MnPd2Cu (P4/mmm) / r2SCAN / μ_0M_s: 0.95 T / spin polarization of the density of states at the Fermi level: 0.0 %
TiNpAcO₆ (P312, no. 149) / r2SCAN+U / μ_0M_s: 0.17 T